Simulation summary

Q: What does DFT (PBEsol) give for CoAl3 (space group #194)?
A: The density of states within about 0.4 eV of the Fermi level is 0.231 states/eV per atom.

Task: estimate the SCAN+rVV10 result for a neutral Cu antisite on the Sc site (6-fold site) in CsSc3Cu2Te6 (space group #12) (36-atom cell, from the pure elements) (remark: doubtful: it includes the strain energy of another functional's geometry).
Answer: defect formation energy 4.48 eV

Task: estimate the r2SCAN meta-GGA result for the neutral O self-interstitial in CaV4O8 (space group #1) (26-atom cell, from the pure elements) (remark: doubtful: the cells may differ in a second way, such as a distortion that only some of them made, so their differences needn't come from the stated change).
Answer: defect formation energy -1.27 eV

Task: estimate the HSE06 hybrid DFT result for the (100) surface plane of SrLaNiO4 (space group #107) (9.5 Å film).
Answer: calculated band gap 0.00 eV